Calculated properties

PET-MAD-S 1.6 (machine-learned potential) predicts that SrAgSi3 (I4mm) (+1.2% biaxial strain in the (110) plane) (remark: without LO-TO splitting) has a highest-frequency Γ mode without LO–TO splitting of 343 cm^-1.
HSE06 gives Zn3IrLa4 (P4/mmm, no. 123) (remark: without LO-TO splitting) a highest-frequency Γ mode without LO–TO splitting of 153 cm^-1.
PBEsol gives Fe2CoIr6 (P-31m) (remark: without LO-TO splitting) a highest-frequency Γ mode without LO–TO splitting of 290 cm^-1.
r2SCAN predicts that PoO2 (Fm-3m) (+3% biaxial strain in the (001) plane, other dimensions held) (remark: without LO-TO splitting) has a highest-frequency Γ mode without LO–TO splitting of 448 cm^-1.
MACE-MPA-0 (machine-learned potential) gives ordered Hg0.25Cd0.75S0.5Se0.5 (Pmm2, no. 25) (remark: without LO-TO splitting) a highest-frequency Γ mode without LO–TO splitting of 251 cm^-1.
PET-MAD-S 1.6 (machine-learned potential) gives Pb4Mg3S7 (R-3m, no. 166) (+1.5% uniaxial strain parallel to [0001]) (remark: without LO-TO splitting) a highest-frequency Γ mode without LO–TO splitting of 331 cm^-1.
PBEsol predicts that CGe2Si5 (P3m1, no. 156) (remark: without LO-TO splitting) has a highest-frequency Γ mode without LO–TO splitting of 627 cm^-1.
r2SCAN predicts that ordered Ba0.25Ca0.75Pb2 (R32, no. 155) (remark: without LO-TO splitting) has a highest-frequency Γ mode without LO–TO splitting of 152 cm^-1.